LDA gives NiFe$_{2}$B (Pnma, #62) ([001]–[100] shear strain: +3%) a net magnetization of 1.1 μB per atom.